Computed values

[PET-OMat-S (machine-learned potential)] ScGaAl₂N₄ [#82]: G_H = 79.24 GPa, VRH-averaged elastic modulus E = 205.2 GPa, second-order elastic constant C11 = 237.0 GPa, second-order elastic constant C12 = 133.1 GPa, second-order elastic constant C13 = 133.7 GPa, second-order elastic constant C33 = 223.7 GPa
[PBEsol] In2AlAs3 [Imm2]: G_H = 30.52 GPa, VRH-averaged elastic modulus E = 78.44 GPa, Poisson's ratio ν_H in the Hill approximation = 0.285, Vickers hardness H_V from an empirical formula = 4.608 GPa, v_L (polycrystal) = 4.477 km s⁻¹
[PET-OMAD-S (machine-learned potential)] AlInSb2 [P-4m2]: G_H = 23.83 GPa, VRH-averaged elastic modulus E = 60.99 GPa, highest Γ-point phonon frequency of the simulation cell = 302.6 cm^-1, mixing enthalpy with respect to F4̄3m AlSb and F4̄3m InSb = 8.386 meV atom⁻¹, Poisson's ratio ν_H in the Hill approximation = 0.280, v_L (polycrystal) = 3.930 km s⁻¹
[PBEsol] Hf₄Si₃GeS₄ [#121]: G_H = 100.2 GPa, VRH-averaged elastic modulus E = 244.8 GPa, highest Γ-point phonon frequency of the simulation cell = 404.7 cm^-1, mixing enthalpy with respect to P4/nmm HfSiS and P4/nmm HfGeS = 2.185 meV atom⁻¹, Poisson's ratio ν_H in the Hill approximation = 0.222, v_L (polycrystal) = 5.752 km s⁻¹